1. Ge1 Pb1 Sn1 in Imm2: r²SCAN cell volume per atom 33.0 Å3/atom